Calculated properties

| Crystal | Symmetry | Theory | Result |
|---|---|---|---|
| Hg₃O₁₂SrTi₄ | R3̄ | r²SCAN | density ρ 7.67 g/cm^3; atomization energy per atom 5.25 eV per atom |
| CsCuNdTe₃ | Cmcm | optB86b-vdW | density ρ 5.67 g/cm^3; ΔE vs. competing phases 62 meV/atom; DOS at E_F 0.66 per eV per atom |
| MgRu | P4/mmm | r²SCAN | density ρ 6.63 g/cm^3; ΔE vs. competing phases 279 meV/atom; atomization energy per atom 3.84 eV per atom; DOS at E_F 0.62 per eV per atom |
| CsTaF6 | R-3 | r²SCAN+rVV10 | density ρ 5.18 g/cm^3; ΔE vs. competing phases -62 meV/atom; atomization energy per atom 5.37 eV per atom |
| AlBO₅Ti | P1̄ | r²SCAN+U | density ρ 3.87 g/cm^3; ΔE vs. competing phases 106 meV/atom |
| CoGa₂Mg | I4/mmm | r²SCAN | density ρ 6.48 g/cm^3; ΔE vs. competing phases 231 meV/atom; atomization energy per atom 3.02 eV per atom; DOS at E_F 0.41 per eV per atom |
| Ga₄In₃ | Pbcm | r²SCAN | density ρ 6.78 g/cm^3; atomization energy per atom 2.57 eV per atom; DOS at E_F 0.38 per eV per atom |
| Ir₂O₆W | P4₂/mnm | r²SCAN | density ρ 11.19 g/cm^3; ΔE vs. competing phases 130 meV/atom; atomization energy per atom 5.71 eV per atom; DOS at E_F 0.11 per eV per atom |
| molybdenum sulfoselenide (MoSeS) | P6̄m2 | r²SCAN+D4 | density ρ 5.90 g/cm^3; ΔE vs. competing phases 13 meV/atom |
| Sr4Hf3O10 | I4/mmm | r²SCAN+rVV10 | density ρ 7.11 g/cm^3; ΔE vs. competing phases 33 meV/atom; atomization energy per atom 6.92 eV per atom |
| Ag₂O₃Pt | C2/m | r²SCAN | density ρ 9.13 g/cm^3; ΔE vs. competing phases 41 meV/atom; atomization energy per atom 3.66 eV per atom |
| BiSbSeS3 | C2/m | r²SCAN+rVV10 | density ρ 5.55 g/cm^3; ΔE vs. competing phases 31 meV/atom; atomization energy per atom 3.17 eV per atom |